Simulation summary

When trigonal gallium aluminum arsenide (GaAl<sub>2</sub>As<sub>3</sub>) in #156 is calculated with GGA-PBEsol, the mean atomic volume is 23.0 Å^3/atom.

When a sheet of FeS in P4/nmm (5 layers) is calculated with r2SCAN+rVV10 (remark: doubtful), the vacuum work function is 4.94 eV.

When the neutral Zr vacancy in tetragonal hafnium zirconium nitride (HfZr<sub>2</sub>N<sub>3</sub>) in #139 (30-atom supercell, referenced to the pure elements) is calculated with GGA-PBEsol, the energy of formation is 2.90 eV.

We ran WC on trigonal lanthanum yttrium aluminum oxide (La<sub>2</sub>YAl<sub>3</sub>O<sub>9</sub>) in #164 and found that its CBM effective mass is 0.51 m_0.

We ran PET-OMAD-S (machine-learned potential) on S substituting for Se in Hg4Te3Se in P-43m (1 in 4) and found that its substitution energy E<sub>sub</sub> is 0.10 eV.

When SnGe in P63/mmc is calculated with GGA-PBEsol (remark: doubtful: it includes the strain energy of another functional's geometry), the ΔE<sub>f</sub> is 0.13 eV atom⁻¹.

When a 2D sheet of monoclinic ordered MoS<sub>1.5</sub>Se<sub>0.5</sub> in #12 (N = 2 layers) is calculated with PBE+D3(BJ) (remark: doubtful), the CBM effective mass is 0.64 m_0.

We ran LDA on orthorhombic nickel palladium germanide (NiPdGe<sub>2</sub>) in #31 (remark: doubtful: it includes the strain energy of another functional's geometry) and found that its ΔE<sub>f</sub> is -0.38 eV atom⁻¹.